DFT results

- Ga1 La2 Ni6 Si1 in C2/m: r2SCAN meta-GGA per-atom electron population of the occupied Ga(4s) states 1.3, gallium 4s band centre (filled states only, Fermi level at zero) -7.17 eV, per-atom electron population of the occupied Ga(4p) states 2.5, gallium 4p band centre (filled states only, Fermi level at zero) -2.93 eV, per-atom electron population of the occupied Si(3p) states 3.1, silicon 3p band centre (filled states only, Fermi level at zero) -3.71 eV
- Na1 O2 Y1 in C2/c: r2SCAN meta-GGA elastic stiffness constant C11 202 GPa, elastic stiffness constant C12 74.2 GPa, elastic stiffness constant C13 68.1 GPa, elastic stiffness constant C22 238 GPa, elastic stiffness constant C23 58.6 GPa, elastic stiffness constant C33 124 GPa